At the r2SCAN+rVV10 shifted to the HSE06 gap level, C₉H₁₀AgClN₆O₄ (P1̄) shows a refractive index at 589 nm at 31° to the c axis of 1.58, a refractive index at 589 nm in a direction 22° from the b axis of 1.74 and a refractive index for 589 nm light polarised at an angle of 46° to the a-axis of 1.85.